Computed values

Within AMSET without the carriers' screening of phonons (r2SCAN's bands fitted to HSE06's, with spin-orbit coupling), Al<sub>2</sub>Ca<sub>3</sub>P<sub>4</sub> (space group C2/c) is found to have a ratio of POP to total scattering rate for holes in the pristine crystal at T = 600 K of 98 %, a best-to-worst-axis S²σ ratio at 600 K from AMSET, at the hole concentration that maximises the best-axis S²σ of 3.7, a (S²σ)_max for hole doping along the highest-PF axis (AMSET, T = 600 K) of 6.8 μW/(cm K²), an electrical conductivity σ computed with AMSET for 10¹⁹ cm⁻³ hole doping at 600 K of 33 S/cm and a hole drift mobility μ computed using AMSET at a carrier density of 10¹⁹ cm⁻³ and 600 K of 20 cm²/(V s).
Hg<sub>3</sub>S<sub>2</sub>Se (space group C2) was studied in vdW-DF-cx, where its magnetic moment per atom equals 0.0 μB per atom.
defect chalcopyrite manganese thiogallate was studied in Boltzmann equation in the hybrid HSE06, where its ratio of coherences' conductivity κ<sub>C</sub> to total lattice thermal conductivity at 300 K (Boltzmann equation, HSE06) equals 0.58 % and its mean ratio of phonon linewidth to phonon frequency at 300 K from the Boltzmann equation with HSE06 force constants equals 0.95 %.
The (110) surface of KSrBP2O8 (space group Cc) was studied in r2SCAN (remark: may be polar), where its surface energy equals 0.8 J/m2.
BiDy<sub>5</sub>Ru<sub>2</sub> (space group I4/mcm) was studied in r2SCAN, for the best-conducting or the mean polarisation (remark: above a zero of ε1 at 1.05 eV that is too damped to count), where its E<sub>pl</sub> of the lowest plasmon mode (best-conducting or average polarization) equals 12.99 eV.
Ho<sub>2</sub>S<sub>2</sub>Se (space group Immm) was studied in r2SCAN, at 300 K with vibrations, where its phonon-corrected volume V at 300 K from the r2SCAN meta-GGA equals 27.23 A^3/atom.
Within r2SCAN, AgIn<sub>2</sub>Mg (space group P4/mmm) is found to have a magnetic moment per atom of 0.0 μB per atom.
BaCuLaTe<sub>3</sub> (space group Pnma) was studied in DD-RSH-CAM with spin-orbit coupling, where its calculated E<sub>gap</sub> equals 1.4 eV.
O<sub>9</sub>Sc<sub>2</sub>V<sub>4</sub> (space group P-3c1) was studied in r2SCAN, where its modulus of rigidity (G) equals 87 GPa and its Young's modulus (Y) equals 229 GPa.
Within r2SCAN+U, Fe<sub>7</sub>Li<sub>5</sub>O<sub>12</sub> (space group C2) is found to have an atomic volume of 9 A^3/atom.
Within HSE06, Y2O2(O2) (space group C2/m) is found to have a wavenumber of the strongest Raman band above 50 cm⁻¹ at the HSE06 level of 989 1/cm, a HSE06-calculated scattering efficiency S of the strongest Raman band above 50 cm⁻¹ of 168.6 10⁻⁹ per cm and steradian, a HSE06 differential Raman cross section per unit volume summed over all non-LO lines above 50 cm⁻¹ of 429.2 10⁻⁹ per cm and steradian, a HSE06 area fraction of the strongest peak in the Raman spectrum of 39 % and a HSE06 maximum zone-center phonon frequency without the non-analytical term correction of 989 1/cm.
The (111) surface of Sc3Se4 (space group Cmmm) was studied in r2SCAN, where its vacuum work function equals 4.0 eV.
Within r2SCAN+rVV10, Ag<sub>2</sub>HgS<sub>2</sub>Se<sub>2</sub>Si (space group Pmn2<sub>1</sub>) is found to have a volumetric mass density of 5.87 g cm⁻³, an energy relative to the most stable decomposition products of 47 meV atom⁻¹ and an E<sub>coh</sub> of 3.28 eV atom⁻¹.
BiS<sub>6</sub>Sc<sub>3</sub> (space group P2<sub>1</sub>/m) was studied in HSE06, where its enthalpy of formation equals -1.7 eV atom⁻¹.
Ta<sub>3</sub>Te<sub>2</sub> (space group I4/mmm) was studied in isotropic Eliashberg theory in PBEsol, with spin-orbit coupling, where its superconducting transition temperature from isotropic Eliashberg theory including spin-orbit coupling equals 0.6 K.
Within r2SCAN, the (301) surface of Nb<sub>8</sub>Ru (space group I4/mmm) is found to have a surface energy of 2.4 J/m2.
Al4SbAs3 (space group P-43m) was studied in ensemble Monte Carlo (on r2SCAN's valleys corrected by HSE06), where its electron drift velocity under an applied field of 100 kV/cm equals 1.32 10⁷ cm/s.
Within r2SCAN+rVV10, the (111) surface of Br<sub>4</sub>Li<sub>2</sub>Sr (space group Pnma) is found to have a surface energy of 0.3 J/m2.
Within Boltzmann equation in the hybrid HSE06, with Be's mass set to 112.4, BeCdGe<sub>2</sub>P<sub>4</sub> (space group I-4) (temperature: 300, mass of: Be, mass: 112.4) is found to have a coherence fraction κ<sub>C</sub>/κ<sub>L</sub> at 300 K (HSE06 phonon BTE, one element's mass changed) of 0.28 %, a Γ<sub>4ph</sub>/Γ<sub>total</sub> of heat-carrying modes (300 K, BTE, HSE06, modified mass for one element) of 7.3 %, a MFP above which phonons carry half of the heat at 300 K (HSE06 Boltzmann transport, mass of one element altered) of 268.5 nm, an a-axis lattice thermal conductivity at 300 K (BTE, HSE06, atomic mass of one element modified) of 21.37 W m-1 K-1, a κ<sub>ph</sub>,b (300 K, HSE06 BTE, modified mass for one atomic species) of 21.37 W m-1 K-1 and a lattice thermal conductivity along the c axis at 300 K (BTE, HSE06) with the atomic mass of one element altered of 19.90 W m-1 K-1.
AgRhY<sub>2</sub> (space group P4/mmm) was studied in r2SCAN+rVV10, where its incompressibility equals 92 GPa.
Within r2SCAN+D4, SiS (silicon monosulfide) (space group Cmc2<sub>1</sub>) is found to have an incompressibility of 30 GPa.
O<sub>4</sub>Ti<sub>2</sub>V (space group Fdd2) was studied in r2SCAN+U, where its maximum atomic magnetic moment μ<sub>max</sub> equals 2.00 Bohr magnetons and its saturation magnetization equals 0.16 T.
Within r2SCAN, the (001) surface of InS<sub>3</sub>Sc (space group I4<sub>1</sub>/amd) is found to have a surface energy of 0.4 J/m2.
NdO<sub>3</sub>V (space group P2<sub>1</sub>/m) was studied in r2SCAN+U, where its enthalpy of formation equals -3.2 eV atom⁻¹.